Task: estimate the HSE06 (relaxed in HSE06) result for oxygen vacancy (V_O) in amorphous indium tin zinc oxide with In:Sn:Zn = 3:1:2 (EF = E_CBM, μ = ½E(O2)) (remark: a learned potential made the glass; not checked against measurements).
Answer: site-to-site standard deviation of the formation energy in charge state +2 0.53 eV